Computed values

compound & system & functional & remark & result \\
\hline
OH adlayer on the Si-terminated TiSi(210) surface (b < c < a) & lateral cell area: 0.97 nm² & rev-vdW-DF2 & at best metastable in rev-vdW-DF2 & work function (8.2 per nm²) 4.06 eV; mean Bader charge per adsorbate (8.2 per nm²) -0.73 e; work function (10.3 per nm²) 3.77 eV; mean Bader charge per adsorbate (10.3 per nm²) -0.75 e \\
adsorbate-free Ir(111) & C atom (bonded to 3 H and N; one of 6 alike) of intact adsorbed HfCp(NMe2)3, θ = 0.98 nm⁻² & RPBE ΔSCF on r²SCAN+rVV10 geometries & its lab check passed, but had no case like this & core-level C 1s binding energy (from the Fermi level, calibrated to one measured line) 285.27 eV \\